Computed values

Calculations on tantalum replacing carbon in zinc-blende silicon carbide (charge +1, Ta relaxed off the site, no free-carrier scattering) with PBEsol (partly with r²SCAN force constants) + T-matrix and Boltzmann transport (remark: the same calculation in r2SCAN missed its lab check on dopants that give free carriers; the defect's scattering is probably a little low; may not be converged in the phonon mesh; from a small supercell, whose images affect the defect strongly) yield a defect concentration at which κ$_{latt}$(300 K) is 10% below its defect-free value of 1.2e+18 per cm³ and a defect concentration at which κ$_{latt}$(300 K) is 50% below its defect-free value of 2.1e+19 per cm³.